Simulation summary

DD-PBE0 on HSE06 geometries run on m-HfO2, Y_Hf–Cu_i, charge -1, spin 1/2, about C1 symmetry, nucleus: Hf with 7 O at 2.04 to 2.26 Å, 4.28 Å from the atom with the most spin (remark: hardly checked against measurements for such a metal; this charge is never the stable one; the orbital term is left out, and may be large; the isotropic part lacks core polarization) finished: isotropic component of the ¹⁷⁷Hf hyperfine tensor = 41.2 MHz, ¹⁷⁷Hf anisotropic hyperfine parameter b (A∥ = a + 2b) = 1.29 MHz
optB88-vdW//rev-vdW-DF2 run on the reaction HCOOH* → HCO* + OH* on Ir(211) precovered with 1.6 hfac per nm², 1.82 nm² cell, hfac: hexafluoroacetylacetonate (remark: not checked against measurements) finished: energy of reaction with all species adsorbed separately = -0.58 eV
r2SCAN run on amorphous indium gallium zinc oxide with an atomic ratio of In:Ga:Zn = 10:1:1, O atom (bonded to 4 In; 3.52 Å from the defect) at interstitial H (charge +1; as a hydroxyl; nearest metals Ga at 2.4 Å, In at 2.6 Å, In at 2.8 Å, In at 2.9 Å and Zn at 3.2 Å) (remark: not checked against measurements; a learned potential made the glass; includes a lasting rearrangement of the glass; without the cell's charged background, about 0.2 eV higher per unit of positive charge; with the core hole its sign may differ) finished: ΔEB(O 1s, initial state) with respect to the pristine-film O average = -0.05 eV, initial-state ΔBE(O 1s) vs. the same atom without the defect = -0.13 eV
r2SCAN+rVV10 run on SiH2Cl2* on rutile GeO2(110) fluorinated with 5.6 on-top and 5.6 bridging F per nm², coverage 0.93 per nm², intact (remark: at best metastable, as a reacted form is lower in r2SCAN+rVV10) finished: shortest nonbonded Cl···F distance between adsorbate Cl and surface F = 3.23 Å, maximum change in Si–Cl bond length upon adsorption = 0.005 Å, maximum change in Si–H bond length upon adsorption = -0.002 Å
rev-vdW-DF2 run on reaction TaHCp2(NH)* → TaHCp2* + NH* on N-terminated ε-TaN(10-11) (remark: this method missed its lab check) finished: activation energy from the adsorbed reactant = 0.69 eV
RPBE run on Ge at the Σ19 (116)[1-10] symmetric tilt grain boundary in bcc Mo, one solute atom per 0.61 nm² (remark: only its sign in r2SCAN was checked against measurements) finished: Rice-Wang change in cleavage work per impurity atom (negative when embrittling), impurity at its minimum-energy site on either cleaved surface = -0.88 eV
PBE0-D3(BJ) on r2SCAN+rVV10 geometries run on amorphous Nb2O5, reaction Nb-O + HBr → Nb-Br + H-O of one molecule with one Nb-O bond, at one 1.94 Å bond picked as typical, with the attacked Nb bonded to 7 O, and the leaving O to 2 Nb at an angle of 166° to the bond (remark: a learned potential made the glass; the attacked bond doesn't fully break) finished: calculated Eg (Γ point, TS) = 4.54 eV, calculated Γ-point band gap of the product supercell = 3.72 eV
r2SCAN run on interstitial In in amorphous Zr2Al2O7, charge +1, mean over cells' lowest sites (remark: this method missed its lab check; a learned potential made the glass) finished: shortest In–X distance (X = any atom) = 2.21 Å
r2SCAN+rVV10 run on freestanding (111)-oriented HfO2 thin film 6 cation layers thick, cut from the ferroelectric orthorhombic Pca2_1 phase, polar axis c, 1×2 cell, with 2 × (OH⁻ added on the positive face and H⁺ added on the negative face), doped with 2 La for Hf and 1 O vacancy per 90 Å² cell, dopants in the outermost cation layer at the polarization's negative face (remark: not checked against measurements; includes a lasting rearrangement of the host) finished: mean bond-vector displacement upon doping in cation plane 1, counted from the positive polarization face = 0.00 Å, mean bond-vector displacement upon doping in cation plane 2, counted from the positive polarization face = 0.00 Å, mean bond-vector displacement upon doping in cation plane 3, counted from the positive polarization face = 0.01 Å, mean bond-vector displacement upon doping in cation plane 4, counted from the positive polarization face = 0.02 Å, mean bond-vector displacement upon doping in cation plane 5, counted from the positive polarization face = 0.09 Å, mean bond-vector displacement upon doping in cation plane 6, counted from the positive polarization face = 0.41 Å
r2SCAN+rVV10 run on (111) surface of germanium with every outermost atom terminated by a single hydrogen atom, etch step (*Ge)GeH(OH)2 + HCl(g) → *GeH + GeHCl(OH)2(g) (HCl breaking the last Ge-Ge back bond), 1.25 nm² cell finished: change in zero-point energy from the adsorbed reactant to the transition state = -0.06 eV, ZPE correction to the transition-state energy relative to the separated reactants = -0.01 eV, ZPE correction to the reactant adsorption energy = 0.05 eV, ZPE contribution to the overall reaction energy (reactants and products both separated) = 0.03 eV
HSE06 run on 4H-SiC (P63mc), interstitial Rh, 4H polytype, charge +2, spin 1/2, about Cs symmetry, nucleus: Si with 4 C at 1.86 to 1.88 Å, 4.05 Å from the atom with the most spin (remark: the isotropic part lacks core polarization) finished: weakest principal silicon-29 hyperfine coupling = -48.9 MHz, intermediate-magnitude principal value of the ²⁹Si hyperfine tensor = -49.1 MHz, largest-magnitude principal value of the ²⁹Si hyperfine tensor = -72.2 MHz
PBEsol at r2SCAN's lattice run on wurtzite GaN (P63mc), As on N's site next to Be on Ga's site, charge +1, Cs symmetry, local vibrational mode: the highest of 7 (remark: the structure may be metastable in r2SCAN; the structure changed as it relaxed; may lie within the host's longitudinal optical band) finished: harmonic vibrational frequency = 765 1/cm
r2SCAN run on amorphous In-Zn mixed oxide with a molar In-to-Zn ratio of 1:3, Zn atom (neighbours O at 1.92, 1.93, 1.98 and 2.08 Å; nearest metal In at 2.90 Å; 2.21 Å from the defect) at an O vacancy (charge +2; the missing O was bonded to 1 In and 2 Zn; nearest metals Zn at 2.2 Å, In at 2.2 Å, Zn at 2.2 Å, Zn at 2.5 Å and Zn at 2.8 Å) (remark: not checked against measurements; a learned potential made the glass; without the cell's charged background, about 0.2 eV higher per unit of positive charge; with the core hole its sign may differ) finished: ΔEB(Zn 1s, initial state) with respect to the pristine-film Zn average = 0.18 eV, initial-state ΔBE(Zn 1s) vs. the same atom without the defect = 0.60 eV
r2SCAN run on ZrN (#225), Cl substituting for N at the cation-centred (111) coherent twin boundary (remark: not checked against measurements; the reference site may not be converged) finished: E_seg at the site nearest the fault plane, negative for binding = -0.112 eV, change in fault energy per 1% of sites, estimated for a dilute random solid solution = 7.3 mJ/m²
harmonic transition-state theory on optB88-vdW//rev-vdW-DF2 run on RhCl(CO)2* + Zn* -> Rh(CO)2* + ZnCl* on Rh (111) (remark: the same calculation in rev-vdW-DF2 missed its lab check on barriers; a ligand is bound by another atom than usual; close to its periodic image, so may depend on the cell's size; a lower path, on which other bonds change too, may exist) finished: log₁₀(k_−1/s⁻¹), reverse step, per site with θ = 1 for each reacting adsorbate, T = 300 °C = 9.7
a mean-field microkinetic model on optB88-vdW//rev-vdW-DF2 (worse than guessing on published processes) run on thermal atomic layer deposition of nickel on Ni(111) from cyclopentadienylnickel nitrosyl, then O3, then H2, doses: 10 Pa for 2 s then 100 Pa for 10 s then 100 Pa for 10 s, with 5 s purges (remark: this model missed its lab check; the model has no sink for the precursor's carbon, so any that stays limits growth) finished: T_min of the ALD window (scan range 50–400 °C) = 225 °C